Simulation summary

wurtzite GaN, interstitial F atom neighboring Mn replacing Ga, -1 charge state, spin-2, near-Cs symmetry | DD-PBE0 on HSE06 geometries | integrated spin density summed over all F sites 0.01 electrons | integrated spin density summed over all Ga sites 0.09 electrons | integrated spin density summed over all Mn sites 3.73 electrons | integrated spin density summed over all N sites 0.17 electrons
wurtzite AlN [P6$_3$mc], Ti replacing Al neighboring C replacing N, charge -1, spin 1/2, about Cs symmetry, nucleus: Al with 4 N at 1.85 to 1.91 Å, 3.14 Å from the atom with the most spin, mean of 2 alike | PBEsol on HSE06 geometries (remark: the isotropic part lacks core polarization) | isotropic ²⁷Al HFCC 12.5 MHz | ²⁷Al anisotropic hyperfine constant b (A∥ = a + 2b) 1.44 MHz
amorphous In-Ga-Zn-O (In:Ga:Zn = 1:1:4), metal with a share of the trapped electrons at an O vacancy holding one H (charge -1; with two electrons trapped on metals) | HSE06 on r2SCAN geometries (remark: such values missed their lab check; a learned potential made the glass; most sites may ionize in a larger cell; some sites include a lasting rearrangement of the glass; most sites are probably less stable than at charge +1) | mean absolute ⁶⁷Zn NQCC (C_Q) across 14 sites where that atom is Zn 25.9 MHz | ⁶⁷Zn C_Q magnitude (min of 14 Zn sites) 12.7 MHz | unsigned ⁶⁷Zn QCC (C_Q), max. over 14 Zn sites 44.8 MHz | standard deviation (1σ) of the magnitude of the ⁶⁷Zn quadrupolar coupling constant C_Q over 14 Zn sites 11.4 MHz | ⁶⁷Zn NQCC magnitude abs(C_Q), averaged over the 9 sites where it is bonded to 3 O 21.2 MHz
aluminum-doped CdTe (F-43m) with a dopant concentration of 2.3×10²⁰ atoms/cm³ (1.56% of the cadmium replaced), periodic dopant array, charge state q = 0, cell fixed to the undoped r2SCAN+rVV10 lattice, no SOC | r²SCAN (remark: not checked against measurements) | calculated band gap E$_g$ of the undoped host 1.208 eV
m-ZrO$_2$, La replacing Zr neighboring Ge replacing Zr, charge -1, atom: O with 1 Ge at 1.83 Å, 1 Zr at 2.14 Å and 1 La at 2.34 Å, 1.8 Å from the defect | HSE06 ΔSCF on r2SCAN geometries (remark: such values missed their lab check) | O 1s core-level shift relative to the same site in the perfect crystal -0.22 eV | O 1s core-level binding energy shift relative to the average over O sites in the perfect crystal -0.47 eV
gas-phase abstraction Co(acac)2 + O → Co(CH$_3$C(O)CHC(CH$_2$)O)(acac) + OH, acac: acetylacetonate | ωB97X-D3(BJ) | reaction entropy change ΔS at 298 K and a pressure of 1 bar 26.3 J/(mol K) | zero-point energy correction to the reaction enthalpy -12.7 kJ/mol
3C-SiC [F-43m], V on C's site, charge +1, 2 unpaired electrons, V relaxed off the site, like an interstitial beside a vacancy | PBEsol | minimum vanadium–carbon separation within the combined coordination environment of V and its starting site 2.04 Å | d(V–C) for the 2nd–3rd closest C neighboring V or its starting site 2.09 Å | distance r(V–Si) to the 3 nearest Si atoms adjacent to V or to its site before relaxation 2.26 Å | d(V–Si) for the 4th–5th nearest Si atoms among those neighbouring V or its original site 2.50 Å | d(V–Si) for the 6th closest Si atom among the neighbours of V and of its initial site 3.22 Å
bilayer of SnSSe (Se-Sn-S from the bottom) on SnSSe (S-Sn-Se from the bottom) in AbC AcB stacking, registry given bottom first, anions in caps | HSE06 on r2SCAN+rVV10 geometries (remark: not checked against measurements) | valence band edge position E$_V$ relative to E$_{vac}$ above the slab (at 0.08 of the path from Γ to M) -6.854 eV | wavefunction weight on layer 1 from the bottom at the valence band edge E$_v$ 51 % | wavefunction weight on layer 2 from the bottom at the valence band edge E$_v$ 49 % | conduction band minimum at M relative to the top vacuum level -5.292 eV | CBM weight on layer 1 from the bottom 42 % | CBM weight on layer 2 from the bottom 58 %
Si–Si bond scission by OH⁻ in water for the silicon model cluster Si(SiH$_3$)$_2$(OH)–SiH$_3$, no additional explicit H2O molecules, 1 mol/L etchant, associative route | PBE0-D3(BJ)/SMD//B3LYP-D4 (remark: this method missed its lab check; the change with temperature is unreliable; with so few waters the barrier may be far off) | common logarithm of the transition-state theory (TST) rate per bond per second in 1 molar etchant at 80 °C 2.8
amorphous GeS2, one HCl molecule, at one cell's bottleneck, centred 2.37 Å from the nearest atom of the undisturbed glass, closest contact H to S 2.01 Å | r2SCAN+rVV10 (remark: a learned potential made the glass; for the intact gas, which may also react with the glass) | jump distance 4.3 Å | maximum net host-atom displacement Δr$_{max}$ for the jump 0.5 Å | single-hop migration barrier from the shallower site (coarser settings) 0.40 eV | single-hop migration barrier from the deeper site (coarser settings) 0.63 eV
the reaction SiCl4* → SiCl3* + Cl* on Si-terminated PtSi(011) (axes b < a < c) precovered with 5.1 Cl per nm², 1.58 nm² cell | r2SCAN+rVV10//rev-vdW-DF2 (remark: the same calculation in rev-vdW-DF2 missed its lab check on clean surfaces' barriers; the barrier may be too high, as the path starts above the reactants' lowest state; the layer rearranges into a higher form than its reference, and a lower one may exist) | activation energy from the adsorbed reactant 2.10 eV | E$_{TS}$ relative to the gas-phase reactant 1.81 eV | E$_{TS}$(covered) − E$_{TS}$(clean), both relative to the gas phase 1.69 eV
surface reaction SiBr* + H* → HBr* + Si* on the Si-terminated Mo$_5$Si$_3$(110) surface | optB88-vdW//rev-vdW-DF2 (remark: the same calculation in rev-vdW-DF2 missed its lab check) | activation energy relative to the separately adsorbed reactants 1.88 eV
an extra Ga atom in silicon-rich hydrogenated amorphous silicon nitride (SiN:H) with 13% H, Fermi level at mid-gap | PBEsol on r2SCAN geometries (remark: not checked against measurements; the glass is a bond-switching model) | energetically favored charge state 1 e
unsupported 6-cation-layer (010) slab cleaved from ferroelectric o-HfO$_2$ (Pca21), polar axis c, 2×1 cell, bare, doped with 1 Al for Hf and 1 interstitial H per 53 Å² cell, dopants in the middle layers | one-shot HSE06 on r2SCAN+rVV10 orbitals and geometries (remark: not checked against measurements) | E$_{sol}$ (from α-Al2O3 and H$_2$O, releasing m-HfO$_2$) 0.521 eV per Al
SrF2 [Fm-3m], fluorite-type structure, in tension along [100], other stresses relaxed | r²SCAN (remark: past the first instability in r2SCAN) | bond length d of the most stretched F–F pair at a tensile strain of 17.5% 3.401 Å | bond length d of the most stretched F–F pair at a tensile strain of 20% 3.473 Å | bond length d of the most stretched F–F pair at a tensile strain of 22.5% 3.546 Å | bond length d of the most stretched F–F pair at a tensile strain of 25% 3.618 Å | bond length d of the most stretched F–F pair at a tensile strain of 27.5% 3.690 Å | bond length d of the most stretched F–F pair at a tensile strain of 30% 3.763 Å
pristine am-Al$_2$O$_3$ surface, surface O atom (bonded to 2 Al, and to B of the adsorbate; 0.3 Å below the adsorbate-free surface's top heavy atom) beside intact adsorbed BCl3, coverage 0.90 × 10¹⁴ cm⁻² | HSE06 ΔSCF on r2SCAN+rVV10 geometries (remark: its lab check passed, but had no case like this; one small patch, and a learned potential made the glass; at best metastable, as a reacted form is lower; a bond of the surface opens) | O 1s BE (vs. E$_{vac}$ of the adsorbate-free surface, one-point calibration to experiment) 538.09 eV | ΔE$_B$(O 1s) relative to the substrate line 1.27 eV
HfZrO$_4$ [Pc], W replacing Hf neighboring Al replacing Zr, polar orthorhombic phase, Hf and Zr in alternate (001) planes, charge -3, spin 1, about C1 symmetry, nucleus: O with 1 Hf at 2.03 Å, 1 Zr at 2.08 Å and 1 W at 2.10 Å, 2.1 Å from the atom with the most spin | PBEsol on HSE06 geometries | isotropic part of the ¹⁷O hyperfine tensor 2.73 MHz | ¹⁷O anisotropic HFCC A$_{aniso}$ (A∥ = A$_{iso}$ + 2A_aniso) 2.18 MHz | net spin within the atom's Voronoi cell 0.080 electrons
HfSiO4 [I41/amd], P on Si's site next to P on Si's site, charge +1, spin 1/2, about C1 symmetry, nucleus: P with 4 O at 1.54 Å, part of the defect, 3.47 Å from the atom with the most spin | HSE06 (remark: this charge is never the stable one; the isotropic part lacks core polarization) | ³¹P isotropic hyperfine interaction a$_{iso}$ -1.18 MHz | axial hyperfine parameter b of phosphorus-31 (with A∥ = a + 2b) 0.73 MHz
cubic Al [Fm-3m], Mo_Al + H_i defect complex, 108-site cell, d$_{pair}$ = 4.35 Å, 1 host neighbor in common, CN(H–Al) = 4 | PBEsol on rescaled r2SCAN geometries (remark: not checked against measurements; may not be converged with the k-mesh) | binding energy (positive for attraction) -0.016 eV
TiN(111) with a mixed O/OH termination (O:OH = 2:1) filling all sites of the next N layer, surface O atom (bonded to 3 Ti, and to Hf of the adsorbate; 0.2 Å above the adsorbate-free surface's top heavy atom) beside reacted Hf(NMe2)4 (turned into C8H27HfN4 (with H3 from the slab, on O)), coverage 0.62 × 10¹⁴ cm⁻² | PBEsol ΔSCF on r2SCAN+rVV10 geometries (remark: its lab check passed, but had no case like this; an idealized termination; other products may be lower; the hole is probably overscreened in this small cell) | binding energy of the O 1s photoemission line (zero at the Fermi level, calibrated using one measured line) 531.42 eV
cubic Ga$_3$AlP$_4$ [P-43m], Re replacing Ga, ordered alloy | HSE06 (remark: spin-orbit coupling matters here, and is left out; less sure for a partly filled d or f shell) | (1+/0) thermodynamic transition level above the valence band edge 0.59 eV | (1+/0) thermodynamic transition level below the conduction band edge 1.70 eV | (0/1−) thermodynamic transition level above the valence band edge 1.88 eV | (0/1−) thermodynamic transition level below the conduction band edge 0.41 eV
orthorhombic NiSi [Pnma], Rh replacing Ni | r²SCAN | partial charge on rhodium from Bader analysis -1.19 e | local magnetic moment on Rh 0 Bohr magnetons | Ω$_{rel}$ 4.7 Å³ | shortest rhodium-silicon distance 2.32 Å | shortest rhodium-nickel distance 2.66 Å
tetragonal SrTiO$_3$ [I4/mcm], Mn replacing Ti, charge -1, spin 2, about C1 symmetry, nucleus: O with 1 Mn at 1.92 Å, 1 Ti at 1.96 Å and 4 Sr at 2.70 to 2.79 Å, 1.92 Å from the atom with the most spin | r2SCAN on HSE06 geometries (remark: some of the distortion may be the host's own) | nuclear quadrupole coupling constant of ¹⁷O -3.25 MHz | net spin within the atom's Voronoi cell 0.023 electrons
monolayer hexagonal BN (h-BN), freestanding, one impact of a neutral 25 eV Ar atom, normally incident, impact parameters 0.08 Å (N, at the top) and 1.38 Å (B, at the top), 0 K, depth zero at the highest host atom, positive inward, negative outward | r2SCAN molecular dynamics (remark: one trajectory, not a mean) | projectile depth d(t = 1.2 fs) -3.37 Å | projectile depth d(t = 7.1 fs) -2.72 Å | projectile depth d(t = 13 fs) -2.08 Å | projectile depth d(t = 20.6 fs) -1.41 Å | projectile depth d(t = 42.1 fs) -0.76 Å | projectile depth d(t = 82.1 fs) -0.97 Å